The In_Ga–Fe_Ga complex in wurtzite GaN (total magnetic moment 4 μB for q = +1 and 5 μB for q = 0) was studied in r2SCAN, where its configuration-coordinate difference ΔQ between the q = +1 and q = 0 equilibrium geometries equals 1.02 amu^½ Å and its largest shift in atomic position between the relaxed +1 and 0 charge states equals 0.08 Å. Al on Ge's site next to Y on Ge's site in alpha-quartz GeO2 in P3121 (in its lowest form at each charge) was studied in HSEsol (remark: not checked against measurements), where its (-/0) charge transition level above the VBM equals 3.08 eV, its ∂(ε(0/-1) − E_VBM)/∂P equals 51 meV/GPa and its pressure derivative of the (0/-1) level depth below the conduction-band minimum equals -6 meV/GPa. Within LAK on r²SCAN geometries, an In atom (bonded to 6 O; 3.98 Å from the defect) at an O vacancy holding one H (charge -1; as H on metal; the missing O was bonded to 1 In and 2 Ga; nearest metals Ga at 1.7 Å, Ga at 1.9 Å, In at 2.2 Å, In at 3.2 Å and Ga at 3.5 Å) in amorphous In-Ga oxide (In:Ga = 1:2) (remark: such values missed their lab check, which had only other elements; a learned potential made the glass; the structure isn't a minimum in HSE06; metals trap two of the electrons, and in HSE06 such forms are almost never as stable as charge +1) is found to have a ¹¹⁵In nuclear quadrupole coupling constant (C_Q) of -153 MHz. the aqueous cleavage of the Si-O bond of Si(OH)3-OC2H5 (a cluster model of deposited SiO2) by H3PO4 (with 3 extra explicit water molecules and 1 M etchant, via an associative route) was studied in ωB97M-V/C-PCM//B3LYP-D4 (remark: this method missed its lab check), where its relative Gibbs energy of the pre-reactive complex (25 °C, separated reactants as zero) equals 5.0 kJ/mol, its first transition-state free energy with respect to infinitely separated reactants (silicon–oxygen bond formation and hydrogen transfer, 25 °C) equals 58.4 kJ/mol, its ΔG(separated reactants → intermediate adduct) at 25 °C equals 45.6 kJ/mol, its Gibbs energy of the Si–O cleavage transition state (TS2) at 25 °C measured from the reactants at infinite separation equals 62.0 kJ/mol and its relative Gibbs energy of the post-reaction complex (25 °C, separated reactants as zero) equals 10.4 kJ/mol. Within RPBE//rev-vdW-DF2, O atom on hexafluoroacetylacetonate-precovered Rh(111), 1.3 hfac per nm² (1.57 nm² cell, hfac: hexafluoroacetylacetonate) (remark: the same calculation in rev-vdW-DF2 missed its lab check on clean surfaces; the clean surface's cell may differ in width) is found to have a ΔΔE_ads vs. clean surface (positive = weaker binding) of 0.10 eV. Within ωB97M-V/SMD//B3LYP-D4 with no outer waters, the monocation [Pt(NH3)3(OH)]⁺ in water solution (S = 0 state in square-planar geometry) is found to have a minimum Wiberg bond index of the Pt–NH3 bonds of 0.41, a highest Wiberg bond index between Pt and coordinated NH3 of 0.42 and a Pt–OH Wiberg bond index of 0.46. Within r2SCAN, an O atom (of a hydroxyl; neighbours Zn at 2.01 Å (which has 3 O), In at 2.17 Å (5 O); H at 1.001 Å; 1.0 Å from the defect) at an O vacancy holding two H (charge +2; as one H on metal and a hydroxyl; the missing O was bonded to 3 In and 1 Zn; nearest metals Zn at 1.8 Å, In at 2.2 Å, In at 2.3 Å, In at 2.8 Å and In at 3.0 Å) in amorphous In-Zn-O with In:Zn = 1:1 (remark: not checked against measurements; a learned potential made the glass; without the cell's charged background, about 0.2 eV higher per unit of positive charge; with the core hole its sign may differ) is found to have an initial-state oxygen 1s core-electron binding energy minus its mean value in the film without defects of 0.92 eV and an O 1s binding energy shift without final-state effects, relative to the same atom in the absence of the defect of 1.24 eV. A Pt atom (bonded to 4 C, and to 2 Ru and Al of the surface) of intact adsorbed Pt(MeCp)Me3 on bare RuAl(110) (coverage 1.00 per nm²) was studied in r²SCAN+rVV10 (remark: partly dissociated, with a bond stretched by over 18%; at best metastable, as a reacted form is lower), where its minimum Pt–C bond length equals 2.09 Å, its longest Pt–C bond length equals 2.28 Å, its shortest Pt(adsorbate)–Ru(surface) bond length equals 2.57 Å, its max. Pt-Ru bond length (adsorbate-substrate) equals 2.86 Å, its Pt(adsorbate)-Al(surface) bond distance equals 2.73 Å and its height z (z = 0 at the top heavy atom of the adsorbate-free surface) equals 2.3 Å. Within rev-vdW-DF2, the elementary step CH2CC* + * → CH2* + C2* on Al-terminated NiAl(100) (remark: not checked against measurements) is found to have an energy change of the surface reaction, each species adsorbed on its own of 0.10 eV. Within rev-vdW-DF2, the reaction AlCpI2* → AlI2* + (Cp)* on Al-terminated D023-ZrAl3(110) (remark: this method missed its lab check) is found to have a forward barrier Ea,fwd, referenced to the adsorbed reactant of 0.39 eV and a transition-state energy relative to the gas-phase reactant of -2.09 eV. Within rev-vdW-DF2, the Ti5Si3(0001) slab with one Mo atom substituted at the Ti site 1.1 Å below its Si/Ti-terminated surface is found to have a Mo height above the topmost atoms of the clean surface of -1.18 Å, a Δr(Mo) relative to the lattice site of 0.05 Å, a distance from the molybdenum atom to its nearest silicon neighbor of 2.54 Å, a distance from the molybdenum atom to its nearest titanium neighbor of 2.65 Å, a Mo Bader charge of 0.03 e and a maximum host-atom displacement Δr_max of 0.07 Å. layered hexagonal (held flat) GaN with Mg on 16.7% of the cation sites and Sn on 16.7% of the cation sites (stress-free, one quasi-random Ga32Mg8Sn8N48 cell) was studied in HSE06 on r²SCAN+rVV10 geometries (remark: this method missed its lab check), where its calculated bandgap (counting any defect levels) equals 1.7 eV.